{"formula": "Si dangling bond (backed by one Ge, one O and one Si) with added NH2 near the interface of HfO2/SiO2 on Si0.5Ge0.5(001) strained to Si", "case": "0.6 Å from interface 1 into the Si0.5Ge0.5, whose upper (001) face abuts SiO2", "xc": "r²SCAN", "remark": "one site in one model; the site was built around H, so may be tight; a lower structure may be missing; not checked against measurements", "E_b (positive if bound) relative to an isolated NH2 radical at fixed charge 0 [eV]": 3.95, "NH2 removal energy to a free NH2 radical with E_F at the Si0.5Ge0.5 valence-band maximum [eV]": 3.95, "binding energy (positive if bound) relative to a free NH2 radical, Fermi level at mid-gap of Si0.5Ge0.5 [eV]": 3.95, "binding energy (positive if bound) relative to a free NH2 radical, Fermi level at the CBM of Si0.5Ge0.5 [eV]": 3.95}
{"formula": "near-interface Ga dangling bond (3 × N back bonds) with NH2 added, Si3N4 on polar Al0.25Ga0.75N faces", "case": "cation-polar (0001) Al0.25Ga0.75N/Si3N4 interface #1, site 0.6 Å into Al0.25Ga0.75N", "xc": "HSE06", "remark": "one site in one model; the site was built around H, so may be tight; a lower structure may be missing; the passivant also bonds to other atoms; its depth differs with its charge; not checked against measurements", "E_b (positive if bound) relative to an isolated NH2 radical at fixed charge 0 [eV]": 4.57, "binding energy (positive if bound) relative to a free NH2 radical, Fermi level at mid-gap of Al0.25Ga0.75N [eV]": 3.54}